{"compound": "NH4CaCl3", "space_group": "#26", "method": "r2SCAN", "bulk over shear modulus": 2.06, "longitudinal sound speed [km/s]": 4.98, "transverse sound speed [km/s]": 2.70, "mean sound speed [km/s]": 3.02, "Debye temperature [K]": 353, "minimum lattice thermal conductivity [W/(m K)]": 0.89}